Calculated properties

Formula, Symmetry, Case, Functional, Remark, Result, experimental value
silver gallium aluminum sulfide Ag₂GaAlS₄, "I-4, tetragonal", -, PET-OMAD-S (machine-learned potential), -, incompressibility 70 GPa, -
CaF2-type CoSi₂, -, -1% isotropic strain within the (111) plane, GFN1-xTB (tight binding), without LO-TO splitting, top zone-centre optical mode 346 cm^-1, -
ordered Pb₂Si₀.₅Ge₂.₅, "Imm2, orthorhombic", -, PET-OMAD-S (machine-learned potential), -, lowest optical-branch frequency at the BZ center (negative for an imaginary mode) 12.49 cm^-1, -
cadmoselite (CdSe), -, -, PBE+D3, -, incompressibility 51 GPa, bulk modulus 55 GPa
Sr-Zn-Bi compound Sr₂ZnBi₂, "Ibam, orthorhombic", "uniaxial [001] strain of +2.4%, laterally clamped", SevenNet-l3i5 (machine-learned potential), -, elastic strain energy 2.582 meV/atom; longitudinal stress in uniaxial tension (+) or compression (−) 0.942 GPa, -
hafnium rhenium selenide HfReSe₄, "P2/m, monoclinic", external pressure of 4 GPa, PBE+D3(BJ), -, density of states within about 0.2 eV of the Fermi energy 0.476 states/eV per atom, -
vanadium nickel silicide VNiSi, "F-43m, cubic", +3% isotropic strain within the (111) plane, DFT-LDA, -, magnetic moment 0.31 μB per atom, -
Ag-Pd-Sn compound Ag₃Pd₃Sn₂, "Pm, monoclinic", -, r2SCAN meta-GGA, doubtful: it includes the strain energy of another functional's geometry, E_f -0.24 eV/atom, -